Calculated properties

Calculations on the interface between Au(111) and MoN(10−11) (δ-MoN type) with r²SCAN+rVV10 yield a reversible work per unit area to separate the interface into two free surfaces of 2.39 J m-2, an interfacial work of adhesion (bounded above by 2γ of the metal) of 2.39 J m-2, a θ_c of 17 deg and an interfacial distance of 2.19 Å.

Calculations on an I-42d CdSiAs2(110)/I-42d AgInS2(110) heterostructure with r²SCAN+rVV10 (remark: not checked against measurements) yield a VBO (film − the substrate) of 0.47 eV and a CBO (film − the substrate) of 0.80 eV.

With DFT-HSE06, we obtain for Te in place of Ge or Si at the interface of Si0.5Ge0.5 on Si(110) (1.19×10¹⁴ per cm²) (remark: the alloy is an ordered stand-in) a relative energy when substituting for Si in the bulk-like region of Si (main interface site = 0) of 0.04 eV, a site energy w.r.t. the main interface site (substituting for Ge, 1st Si0.5Ge0.5 atomic layer) of 0.00 eV, an E_rel (Ge site, Si0.5Ge0.5 atomic layer 2, main interface site = 0) of 0.02 eV and an E(Ge site, bulk Si0.5Ge0.5) − E(main interface site) of -0.01 eV.

Calculations on a R-3m Bi(0001)/I-42d AgAlS2(110) stack with r²SCAN+rVV10 (remark: this method failed a lab check: work of separation) yield a work per unit area to separate the interface into two free surfaces of 0.38 J m-2.

With r²SCAN+rVV10, we obtain for the interface between Rh(001) and TiO2(101) (rutile structure) an interfacial distance of 1.57 Å.

Calculations on a LaRh2/H-terminated diamond(110) Schottky junction with DFT-r2SCAN yield an interfacial energy of 0.34 J m-2.

Calculations on a P41212 TeO2(110)/I41/a CaMoO4(112) heterostructure with r²SCAN+rVV10 with HSE06 band edges yield a VBO (film − the substrate) of 1.00 eV and a CBO (film − the substrate) of 0.30 eV.

With r²SCAN+rVV10, we obtain for an I-42d CdSiAs2(110)/P-4m2 InGaP2(100) [zincblende (110)] heterostructure (remark: not checked against measurements) a VBO (film − the substrate) of 0.14 eV and a CBO (film − the substrate) of -0.13 eV.

With r²SCAN+rVV10, we obtain for a Pnma PtSi(100)/P4mm BaTiO3(100) stack (remark: this method failed a lab check: work of separation) a work per unit area to separate the interface into two free surfaces of 1.82 J m-2.

With r²SCAN+rVV10, we obtain for PtSe2 on HfS2 an interface binding energy of 14.19 meV Å⁻², an interlayer distance of 3.397 Å and an interface dipole (ID) of -0.045 eV.

With r²SCAN+rVV10, we obtain for a F-43m SiGe(110)/C2/m Sb2AsS2(20-1) stack a work per unit area to separate the interface into two free surfaces of 0.75 J m-2, a minimum atom–atom distance between film and substrate of 2.16 Å and a dipole-induced potential shift at the interface of 0.47 eV.

With r²SCAN with HSE06 band edges, we obtain for a Nb3Sn/α-Ga2O3(11-20) Schottky junction (remark: this method failed its lab check) an electron barrier height of 0.35 eV and a hole barrier height of 4.27 eV.

With r²SCAN+rVV10, we obtain for Fd-3m Ti2C(110) on Pm-3m YbHg(110) a work per unit area to separate the interface into two free surfaces of 2.48 J m-2, a minimum atom–atom distance between film and substrate of 2.71 Å and a V_CPD of 0.23 eV.

With DFT-r2SCAN, we obtain for C in place of Ge at the interface of GaAs on Ge(001) (1.55×10¹⁴ per cm²) an interfacial segregation energy (Ge bulk reference) of -0.33 eV and a band offset shift (GaAs − Ge) of 0.07 eV.

With r²SCAN+rVV10, we obtain for an Im-3m Cr(100)/Fm-3m NiO(100) stack (remark: this method failed a lab check: work of separation) a work per unit area to separate the interface into two free surfaces of 3.74 J m-2.

Calculations on the NiSi2(110)/monolayer PtSe2 contact with r²SCAN+rVV10 with HSE06 band edges (remark: this method failed a lab check: a barrier's change between two contacts, against spectra) yield an electron barrier height of 0.792 eV and a hole barrier height of 0.949 eV.

With dielectric-dependent PBE0, we obtain for an amorphous Hf0.7B0.3O1.85/GaN gate stack (remark: a learned potential made the glass) a calculated band-gap energy of the gate insulator of 6.813 eV.

With DFT-r2SCAN, we obtain for an amorphous Y0.7Si0.3ON0.43/InGaAs2 gate stack (remark: a learned potential made the glass; this method failed its lab check) a density of the dielectric of 4.444 g/cm^3 and a relative permittivity of the insulating film at optical frequencies of 3.965.

With r²SCAN+rVV10 with HSE06 band edges, we obtain for the interface between Ni(111) and ZrSiO4(101) (zircon type) an electron barrier height of 3.02 eV.

With r²SCAN+rVV10 with HSE06 band edges, we obtain for a Fm-3m Ir2P(110) contact to Fd-3m La2Zr2O7(110) (remark: this method failed a lab check: a barrier's change between two metals on one substrate) an electron barrier height of 2.29 eV and a hole barrier height of 3.25 eV.

With HSE06 with spin–orbit coupling, we obtain for the GaAs0.4375Sb0.5625/In0.4375Al0.5625As heterojunction on GaP0.375Sb0.625(001) a CBO (second layer − the first layer) of 0.051 eV, a VBO (first layer − the second layer) of 0.817 eV, a calculated band gap of the first layer of 0.711 eV and a calculated band gap of the second layer of 1.579 eV.

Calculations on a WSi2/BAs(001) Schottky junction with r²SCAN with HSE06 band edges (remark: this method failed a lab check: a barrier's change between two contacts on one III–V crystal; this method failed a lab check: a barrier's change between two nitrides or other such compounds on Si or Ge) yield an electron barrier height of 1.61 eV and a hole barrier height of 0.15 eV.

With r²SCAN+rVV10, we obtain for Pmn21 Cu2MgSiS4(110) on Pna21 ZnSiN2(100) a work per unit area to separate the interface into two free surfaces of 1.03 J m-2, a minimum atom–atom distance between film and substrate of 1.88 Å and a dipole-induced potential shift at the interface of 0.17 eV.

With r²SCAN+rVV10 with HSE06 band edges, we obtain for P63/mmc Tm(10-10) on P3221 SiO2(10-10) (remark: this method failed a lab check: a barrier's change between two metals on one substrate; 4f levels left out) an electron barrier height of 1.76 eV and a hole barrier height of 6.11 eV.